Simulation summary

Within DFT (r2SCAN), substitutional Li on the Ga site in tetragonal ZrTiZnGa (#119) (20% Li substitution) is found to have a unit-cell edge length a of 4.233 Å, a unit-cell edge length c of 7.573 Å, an average distance from the dopant site to its 12 nearest neighbors of 2.885 Å and a relative change in volume per atom of 0.297 %.

Substitutional Sb on the As site in orthorhombic Ga3AlP2As2 (#38) (site fraction 1/8) was studied in DFT-PBEsol, where its substitutional energy equals 0.79 eV.

Within hybrid DFT (HSE06), the hexagonal Co3Zn (11-20) surface (#187) (slab thickness = 3.8 Å) is found to have a theoretical band gap Eg of 0.00 eV.

monoclinic BiAl3O6 (#5) was studied in DFT (LDA), where its conduction-band effective mass equals 0.67 mₑ.

Within WC, substitutional Sn on the Si site in trigonal Ca2Pt6Si3 (#157) (site fraction 1/9) is found to have a near-Fermi-level density of states (DOS, window half-width ≈ 0.4 eV) of 0.398 states/eV per atom.

monoclinic Na2Cu2CrTe4 (#12) was studied in hybrid DFT (HSE06), where its near-Fermi-level density of states (DOS, window half-width ≈ 0.2 eV) equals 0.227 states/eV per atom, its near-EF spin polarization equals 4.41 % and its maximum atom-resolved spin moment equals 3.445 Bohr magnetons.

rhombohedral MgBiO3 (#148) was studied in hybrid DFT (HSE06), where its atomic volume equals 13.3 Å^3/atom.

Within DFT-PBEsol, the tetragonal CoAlGe (100) surface (#129) (slab thickness = 7.8 Å) is found to have a near-Fermi-level density of states (DOS, window half-width ≈ 0.2 eV) of 0.658 states/eV per atom and a maximum atom-resolved spin moment of 0.000 Bohr magnetons.

Within DFT (LDA), the tetragonal ScPd2In7 (100) surface (#139) (slab thickness = 4.5 Å) is found to have a near-Fermi-level density of states (DOS, window half-width ≈ 0.2 eV) of 0.690 states/eV per atom.

Within DFT-PBEsol, a neutral Zn monovacancy (site 3 of 3) in tetragonal Ca2Zn4InGa3 (#115) (30-atom simulation cell, with respect to the elemental phases) is found to have an E_f of 0.69 eV.

Substitutional Sb on the As site (site 1 of 2) in tetragonal Sc8GeAs5 (#82) (site fraction 1/10) was studied in DFT-PBEsol, where its substitutional energy equals 0.98 eV.

Within DFT-PBEsol, the (110) surface of MgRuNiAl (F-43m) (4.2 Å film) is found to have a near-Fermi-level density of states (DOS, window half-width ≈ 0.2 eV) of 1.349 states/eV per atom.

A neutral As monovacancy in monoclinic Pd2AsSe (#14) (32-atom simulation cell, with respect to the elemental phases) was studied in hybrid DFT (HSE06) (remark: doubtful: it includes the strain energy of another functional's geometry), where its E_f equals 0.65 eV.

Within PET-MAD-S 1.6 (machine-learned potential), substitutional P on the Ge site in orthorhombic Si7C5Ge2 (#44) (site fraction 1/4) is found to have a substitutional energy of -1.26 eV.

Within mBEEF, Cl substituting for N (3-fold site) in BaHf3N4 (P63/mmc) (1 in 24) is found to have a near-Fermi-level density of states (DOS, window half-width ≈ 0.4 eV) of 0.270 states/eV per atom.

Substitutional Ge on the Tl site in rhombohedral Li2AgTlCl6 (#146) (site fraction 1/4) was studied in DD-PBE0, where its theoretical maximum gap around the Fermi energy equals 2.469 eV, its M_tot per cell equals 1 Bohr magnetons and its maximum atom-resolved spin moment equals 0.271 Bohr magnetons.

Within optB88-vdW, triclinic Ti2PdS6 (#2) (remark: doubtful: it includes the strain energy of another functional's geometry) is found to have a formation energy per atom of -1.09 eV atom⁻¹.

Within DFT (r2SCAN), the (010) surface of Nb5Al (Cmmm) (6.8 Å film) is found to have a theoretical band gap Eg of 0.00 eV.

A neutral Cs monovacancy in tetragonal Cs2TcCl4I2 (#139) (36-atom simulation cell, with respect to the elemental phases) was studied in rev-vdW-DF2, where its E_f equals 4.18 eV.

the rhombohedral Co2CuSn4 (10-11) surface (#166) (slab thickness = 10.5 Å) was studied in hybrid DFT (HSE06), where its near-Fermi-level density of states (DOS, window half-width ≈ 0.2 eV) equals 0.576 states/eV per atom.

Substitutional Cu on the Pd site (11-fold site) in monoclinic Ca2Pd6Ga (#12) (site fraction 1/24) was studied in DFT-PBEsol, where its substitutional energy equals 0.42 eV.

Within r2SCAN+rVV10, a neutral Sn monovacancy (site 2 of 2) in a sheet of NbSn3S8 (36-atom simulation cell, with respect to the elemental phases) (remark: doubtful: it includes the strain energy of another functional's geometry) is found to have an E_f of 4.43 eV.

triclinic CuGa2S3Br (#1) was studied in PET-OMAD-S (machine-learned potential), where its atomic volume equals 21.1 Å^3/atom.

the orthorhombic Zn3S2Se (110) surface (#36) (slab thickness = 11.3 Å) was studied in hybrid DFT (HSE06), where its CBM depth below vacuum equals 3.30 eV.